| compound | system | theory | remark | result |
|---|---|---|---|---|
| InGaZnO4 (amorphous) | O atom (bonded to 2 In and 2 Zn; 1.81 Å from the defect) at interstitial H (charge +1; as a hydroxyl; nearest metals Zn at 2.3 Å, Zn at 2.5 Å, In at 2.5 Å, In at 2.6 Å and In at 2.8 Å) | HSE06 on r²SCAN geometries | such values missed their lab check; a learned potential made the glass | ¹⁷O quadrupole coupling C_Q (eQV_zz/h) -3.65 MHz |
| a-InGaZnO (In:Ga:Zn = 2:1:2) | O atom (bonded to 3 In and 1 Zn; 2.84 Å from the defect) at interstitial H (charge -1; as H on metal; nearest metals In at 1.8 Å, In at 2.0 Å, In at 3.0 Å, Ga at 3.0 Å and Zn at 3.2 Å) | LAK on r²SCAN geometries | such values missed their lab check; a learned potential made the glass; usually not the lowest form at this charge | ¹⁷O quadrupole coupling C_Q (eQV_zz/h) 2.33 MHz |
| amorphous indium gallium oxide with an atomic In:Ga ratio of 2:1 | O atom (bonded to 3 Ga; 3.63 Å from the defect) at an O vacancy (charge +2; the missing O was bonded to 3 In and 1 Ga; nearest metals Ga at 2.1 Å, In at 2.4 Å, In at 2.6 Å, Ga at 3.2 Å and In at 3.3 Å) | DFT (r2SCAN) | such values missed their lab check; a learned potential made the glass | ¹⁷O quadrupole coupling C_Q (eQV_zz/h) 6.05 MHz; asymmetry ηQ of the quadrupole coupling tensor 0.60 |